Calculations on LiCuHPS4 (P1) with SG4 (remark: doubtful) yield an average electron effective mass of 0.68 m_e.

Calculations on the (10-10) surface of ZrPd4Al3 (R-3m) (5.0 Å film) with PBEsol yield a surface energy of 1.57 J/m².

Calculations on ordered Hf₁.₅Ti₂.₅Zn (#38) with PET-MAD-S 1.6 (machine-learned potential) yield a polycrystalline shear wave velocity of 1.925 km s⁻¹ and a Debye temperature (elastic) of 245.2 K.

With rVV10, we obtain for an atomically thin sheet of Ca₂MnI₆ (#162) (2-layer) a maximum local spin moment of 4.540 Bohr magnetons.

Calculations on a V_H[0] center (2-fold site) in Sr₂H₃B₅O₁₁ (#5) (42-atom supercell, referenced to the pure elements) with r2SCAN yield a formation energy of 2.90 eV.

Calculations on Cu3InTiSe4 (P-43m) with rMS-RPBEl (remark: doubtful) yield a hole effective mass (harmonic mean over directions) of 4.068 m_e.

Calculations on Co₂Ni₄Al₉ (#146) with r2SCAN yield a volumetric mass density of 4.909 g cm⁻³, a ⟨d_NN⟩ of 2.411 Å, an a-axis lattice constant of 6.910 Å, a unit cell dimension c of 14.61 Å, a mean separation ⟨d⟩ between cobalt and its 11 closest neighbors of 2.514 Å and a mean separation ⟨d⟩ between nickel and its 11 closest neighbors of 2.529 Å.

With r²SCAN0, we obtain for a V_S[0] center in ordered PbS₀.₂₅Se₀.₇₅ (#11) (supercell of 32 atoms) a calculated largest energy gap near the Fermi level of 0.984 eV and a calculated gap between the highest occupied and lowest unoccupied levels of 0.984 eV.